* CsMnF₄·2H₂O [C2/c, No. 15]: r2SCAN+U spontaneous polarization Ps 0.0 μC cm⁻²
* AgCuS (silver copper sulfide) [Pnma, No. 62]: r²SCAN spontaneous polarization Ps 0.0 μC cm⁻²
* hexagonal gallium(III) sulfide: r²SCAN spontaneous polarization Ps 62.4 μC cm⁻², barrier height for polarisation switching, upper bound 116 meV atom⁻¹, potential-well depth of the polar phase (upper limit) 28.7 meV atom⁻¹, upper bound on the ideal switching field 51.8 MV/cm, excess energy of the non-polar reference phase over the polar crystal 28.7 meV atom⁻¹
* AlO(OH) (aluminum oxyhydroxide) [Cmc2₁, No. 36]: r2SCAN+rVV10 spontaneous polarization Ps 24.5 μC cm⁻², barrier height for polarisation switching, upper bound 34.2 meV atom⁻¹, potential-well depth of the polar phase (upper limit) 34.2 meV atom⁻¹, upper bound on the ideal switching field 44.0 MV/cm, excess energy of the non-polar reference phase over the polar crystal 34.2 meV atom⁻¹
* Li₃VO₄ (lithium orthovanadate) [Pmn2₁, No. 31]: r²SCAN spontaneous polarization Ps 89.3 μC cm⁻², barrier height for polarisation switching, upper bound 77.7 meV atom⁻¹, potential-well depth of the polar phase (upper limit) 77.7 meV atom⁻¹, upper bound on the ideal switching field 32.4 MV/cm, excess energy of the non-polar reference phase over the polar crystal 77.7 meV atom⁻¹
* Ba2InGaO5 [Imma]: r²SCAN spontaneous polarization Ps 0.0 μC cm⁻²
* La₂MgGeO₆ [R3̄, No. 148]: r²SCAN spontaneous polarization Ps 0.0 μC cm⁻²
* ZnMnO2 [Pna21]: r2SCAN+U spontaneous polarization Ps 81.3 μC cm⁻², barrier height for polarisation switching, upper bound 39.5 meV atom⁻¹, potential-well depth of the polar phase (upper limit) 37.4 meV atom⁻¹, upper bound on the ideal switching field 18.0 MV/cm, excess energy of the non-polar reference phase over the polar crystal 37.4 meV atom⁻¹
* Ca₂ZnHfS₅ [Cmc2₁, No. 36]: r²SCAN spontaneous polarization Ps 36.3 μC cm⁻², barrier height for polarisation switching, upper bound 62.6 meV atom⁻¹, potential-well depth of the polar phase (upper limit) 62.6 meV atom⁻¹, upper bound on the ideal switching field 37.3 MV/cm, excess energy of the non-polar reference phase over the polar crystal 62.6 meV atom⁻¹
* BaRh₂F₁₂ [P1̄, No. 2]: r2SCAN+rVV10 spontaneous polarization Ps 0.0 μC cm⁻²
* Ni2ScSbO6 [R3]: r2SCAN+U spontaneous polarization Ps 81.3 μC cm⁻², barrier height for polarisation switching, upper bound 199 meV atom⁻¹, potential-well depth of the polar phase (upper limit) 58.2 meV atom⁻¹, upper bound on the ideal switching field 114 MV/cm, excess energy of the non-polar reference phase over the polar crystal 58.2 meV atom⁻¹
* Bi₂GeO₅ [Cmc2₁, No. 36]: r²SCAN spontaneous polarization Ps 31.8 μC cm⁻², barrier height for polarisation switching, upper bound 25.5 meV atom⁻¹, potential-well depth of the polar phase (upper limit) 25.5 meV atom⁻¹, upper bound on the ideal switching field 13.4 MV/cm, excess energy of the non-polar reference phase over the polar crystal 25.5 meV atom⁻¹
* SrTaO₂N (strontium tantalum oxynitride) [Cc, No. 9]: r²SCAN spontaneous polarization Ps 37.5 μC cm⁻², barrier height for polarisation switching, upper bound 11.3 meV atom⁻¹, potential-well depth of the polar phase (upper limit) 11.3 meV atom⁻¹, upper bound on the ideal switching field 5.7 MV/cm, excess energy of the non-polar reference phase over the polar crystal 11.3 meV atom⁻¹
* Mg₃In₂S₆ [R3, No. 146]: r2SCAN+rVV10 spontaneous polarization Ps 52.1 μC cm⁻², barrier height for polarisation switching, upper bound 28.7 meV atom⁻¹, potential-well depth of the polar phase (upper limit) 17.6 meV atom⁻¹, upper bound on the ideal switching field 14.0 MV/cm, excess energy of the non-polar reference phase over the polar crystal 17.6 meV atom⁻¹
* Sc₄O₄Se₃ [Amm2, No. 38]: r²SCAN spontaneous polarization Ps 4.1 μC cm⁻², barrier height for polarisation switching, upper bound 26.3 meV atom⁻¹, potential-well depth of the polar phase (upper limit) -12.1 meV atom⁻¹, excess energy of the non-polar reference phase over the polar crystal -12.1 meV atom⁻¹
* BaFe₂O₄ (barium monoferrite) [Cmc2₁, No. 36]: r2SCAN+U spontaneous polarization Ps 81.0 μC cm⁻², barrier height for polarisation switching, upper bound 104 meV atom⁻¹, potential-well depth of the polar phase (upper limit) 104 meV atom⁻¹, upper bound on the ideal switching field 50.2 MV/cm, excess energy of the non-polar reference phase over the polar crystal 104 meV atom⁻¹
* wurtzite magnesium sulfide [P6₃mc, No. 186]: r²SCAN spontaneous polarization Ps 54.4 μC cm⁻², barrier height for polarisation switching, upper bound 39.2 meV atom⁻¹, potential-well depth of the polar phase (upper limit) -22.5 meV atom⁻¹, upper bound on the ideal switching field 18.8 MV/cm, excess energy of the non-polar reference phase over the polar crystal 25.3 meV atom⁻¹
* Ag₂GaSbS₄ [Pmn2₁, No. 31]: r²SCAN spontaneous polarization Ps 53.9 μC cm⁻², barrier height for polarisation switching, upper bound 84.9 meV atom⁻¹, potential-well depth of the polar phase (upper limit) 84.9 meV atom⁻¹, upper bound on the ideal switching field 22.6 MV/cm, excess energy of the non-polar reference phase over the polar crystal 84.9 meV atom⁻¹
* Ca₂BiO₂(AsO₄) [Cmc2₁, No. 36]: r²SCAN spontaneous polarization Ps 15.3 μC cm⁻², barrier height for polarisation switching, upper bound 52.1 meV atom⁻¹, potential-well depth of the polar phase (upper limit) 52.1 meV atom⁻¹, upper bound on the ideal switching field 64.0 MV/cm, excess energy of the non-polar reference phase over the polar crystal 52.1 meV atom⁻¹
* Mg4Se3S [Pmn21]: r2SCAN+rVV10 spontaneous polarization Ps 51.5 μC cm⁻², barrier height for polarisation switching, upper bound 46.0 meV atom⁻¹, potential-well depth of the polar phase (upper limit) 38.7 meV atom⁻¹, upper bound on the ideal switching field 19.6 MV/cm, excess energy of the non-polar reference phase over the polar crystal 38.7 meV atom⁻¹
* FeMo2S4 [C2/c]: r²SCAN spontaneous polarization Ps 0.0 μC cm⁻²
* LaYbO3 [Pnma]: r²SCAN spontaneous polarization Ps 0.0 μC cm⁻²
* NbSbO4 [Pna21]: r²SCAN spontaneous polarization Ps 36.9 μC cm⁻², barrier height for polarisation switching, upper bound 2.0 meV atom⁻¹, potential-well depth of the polar phase (upper limit) 2.0 meV atom⁻¹, upper bound on the ideal switching field 1.0 MV/cm, excess energy of the non-polar reference phase over the polar crystal 2.0 meV atom⁻¹; vs experiment: spontaneous polarisation = 15 μC/cm² (orthorhombic, 293 K)
* Zn₃MoN₄ [Pmn2₁, No. 31]: r²SCAN spontaneous polarization Ps 132 μC cm⁻², barrier height for polarisation switching, upper bound 205 meV atom⁻¹, potential-well depth of the polar phase (upper limit) 205 meV atom⁻¹, upper bound on the ideal switching field 34.5 MV/cm, excess energy of the non-polar reference phase over the polar crystal 205 meV atom⁻¹
* InAlCr2O6 [R3]: r2SCAN+U spontaneous polarization Ps 92.1 μC cm⁻², barrier height for polarisation switching, upper bound 161 meV atom⁻¹, upper bound on the ideal switching field 43.0 MV/cm, excess energy of the non-polar reference phase over the polar crystal 161 meV atom⁻¹
* stillwellite-type PrGeBO5 [P31]: r²SCAN (remark: 4f levels left out) spontaneous polarization Ps 4.7 μC cm⁻², barrier height for polarisation switching, upper bound 9.2 meV atom⁻¹, potential-well depth of the polar phase (upper limit) 9.2 meV atom⁻¹, upper bound on the ideal switching field 42.8 MV/cm, excess energy of the non-polar reference phase over the polar crystal 9.2 meV atom⁻¹
* Fe₂P₂O₇ (ferrous pyrophosphate) [P1̄, No. 2]: r2SCAN+U spontaneous polarization Ps 0.0 μC cm⁻²
* GdBiO₃ [Cm, No. 8]: r²SCAN spontaneous polarization Ps 101 μC cm⁻², barrier height for polarisation switching, upper bound 214 meV atom⁻¹, upper bound on the ideal switching field 35.6 MV/cm, excess energy of the non-polar reference phase over the polar crystal 214 meV atom⁻¹
* Gd3AlO6 [Cmc21]: r²SCAN spontaneous polarization Ps 29.6 μC cm⁻², barrier height for polarisation switching, upper bound 66.5 meV atom⁻¹, potential-well depth of the polar phase (upper limit) 43.3 meV atom⁻¹, upper bound on the ideal switching field 71.6 MV/cm, excess energy of the non-polar reference phase over the polar crystal 43.3 meV atom⁻¹
* SrCaZnSbAs [Cmc2₁, No. 36]: r2SCAN+rVV10 spontaneous polarization Ps 22.7 μC cm⁻², barrier height for polarisation switching, upper bound 36.1 meV atom⁻¹, potential-well depth of the polar phase (upper limit) 36.1 meV atom⁻¹, upper bound on the ideal switching field 14.8 MV/cm, excess energy of the non-polar reference phase over the polar crystal 36.1 meV atom⁻¹
* BaMgF₄ (barium magnesium fluoride) [Cmc2₁, No. 36]: r²SCAN spontaneous polarization Ps 8.2 μC cm⁻², barrier height for polarisation switching, upper bound 7.6 meV atom⁻¹, potential-well depth of the polar phase (upper limit) 7.6 meV atom⁻¹, upper bound on the ideal switching field 15.8 MV/cm, excess energy of the non-polar reference phase over the polar crystal 7.6 meV atom⁻¹; vs experiment: spontaneous polarisation = 7.7 μC/cm²
* ordered Mg₀.₅Zn₀.₅O [Pna2₁, No. 33]: r²SCAN spontaneous polarization Ps 80.8 μC cm⁻², barrier height for polarisation switching, upper bound 27.7 meV atom⁻¹, potential-well depth of the polar phase (upper limit) 9.2 meV atom⁻¹, upper bound on the ideal switching field 17.7 MV/cm, excess energy of the non-polar reference phase over the polar crystal 9.2 meV atom⁻¹